{"formula": "initially bare Si(100), with buckled dimers (p(2×2)), then modified (added HF: 0.8 per nm²)", "case": "recoil ejection of F from the surface, kick along the outward normal to the F atom, which has 1 F-Si bond to the surface and is outermost, 1.18 nm² cell at 0 K", "xc": "RPBE on r2SCAN geometries", "remark": "the same calculation in r2SCAN missed its lab check on differences between elements' cohesive energies", "energy to remove a neutral F atom to infinity without relaxation [eV]": 5.57}
{"formula": "SiO₂(101) (α-cristobalite) with a surface F density of 4.9 nm⁻²", "case": "recoil ejection of F from the surface, kick 25° from the outward normal at a random open azimuth to the F atom, which has 1 F-Si bond to the surface and is outermost, 1.63 nm² cell at 0 K", "xc": "HSE06 on r2SCAN geometries", "remark": "not checked against measurements", "energy to remove a neutral F atom to infinity without relaxation [eV]": 6.93}